[DFT-HSE06] wurtzite AlAs, [1-100] axis strained uniaxially by +0.75%: calculated lowest direct band-gap energy E_dir = 2.485 eV; vs observed: unstrained AlAs (F-43m): smallest direct gap = 3.13 eV (Γ point)
[HSE06+D3(BJ)] tetragonal In2BPAs2 in I-4m2, no. 119: calculated lowest direct band-gap energy E_dir = 0.510 eV
[DFT-PBE] TlBiTeSe in C2/m: calculated lowest direct band-gap energy E_dir = 0.392 eV
[HSEsol] monoclinic ScAl2N3 in Cm, no. 8, [100] axis strained uniaxially by +2.4%: calculated lowest direct band-gap energy E_dir = 4.771 eV